Simulation summary

Formula, Symmetry, System, Theory, Specific surface energy [J/m2]
K2SnO2, P-1, (011) surface, r2SCAN+rVV10, 0.23
Zr3Sn4Sb2 (zirconium tin antimonide), C2, (1 1 -1) surface, DFT-r2SCAN, 0.99
CaCu3Ru4O12, Im-3, (100) surface, DFT-r2SCAN, 1.46
FeNiCuGe2 (iron nickel copper germanide), Pmma, (1 0 1) surface, DFT-r2SCAN, 1.44
(11-20) MoSe7F48 surface, R-3, -, r2SCAN+rVV10, 0.13
Y4Sb3 (yttrium antimonide), I-43d, (4 1 1) surface, DFT-r2SCAN, 1.01
(1 0 3) chalcopyrite MgGeP2 surface, -, -, r2SCAN+rVV10, 1.00
Mn3Pd7 intermetallic, C2/m, (0 1 0) surface, DFT-r2SCAN, 1.70
CaFe4Al8, I4/mmm, (100) surface, DFT-r2SCAN, 1.53
(1 1 2) (XeF2)8(PF5)(IF5)7 surface, I4, -, r2SCAN+rVV10, 0.17
Ca2ScPt7As3 (calcium scandium platinum arsenide), I-4m2, (0 0 1) surface, r2SCAN+rVV10, 1.29
Co7Ge, Pmm2, (021) surface, DFT-r2SCAN, 2.01